Calculated properties

[r2SCAN] SnB₁₂H₁₂ (space group No. 15): calculated least direct gap with spin-orbit coupling = 3.64 eV
[r²SCAN+rVV10] NaSrAcCl6 (space group P42nm): calculated least direct gap with spin-orbit coupling = 5.76 eV
[r²SCAN+rVV10] Cs₈OI₃Br₃ (space group No. 166): calculated least direct gap with spin-orbit coupling = 2.18 eV
[r2SCAN] AgPdI₃O₉ (space group No. 2): calculated least direct gap with spin-orbit coupling = 1.85 eV
[r²SCAN+rVV10] Sn₂ScTlBr₈ (space group No. 2): calculated least direct gap with spin-orbit coupling = 2.72 eV
[r²SCAN+rVV10] ScPbNaCl₆ (space group No. 163): calculated least direct gap with spin-orbit coupling = 3.90 eV
[r2SCAN] SnMgP₂O₇ (space group No. 2): calculated least direct gap with spin-orbit coupling = 4.04 eV
[r²SCAN+rVV10] LiH₆I (space group No. 71): calculated least direct gap with spin-orbit coupling = 5.15 eV
[r²SCAN+rVV10] CsLiThTe3 (space group Cmcm): calculated least direct gap with spin-orbit coupling = 1.96 eV
[r²SCAN+rVV10] Sn₂InYBr₈ (space group No. 10): calculated least direct gap with spin-orbit coupling = 2.21 eV
[r²SCAN+rVV10] Ca3TeSe2 (space group P-3m1): calculated least direct gap with spin-orbit coupling = 2.64 eV
[r2SCAN] AuBi₅Na₂O₁₁ (space group No. 127): calculated least direct gap with spin-orbit coupling = 1.51 eV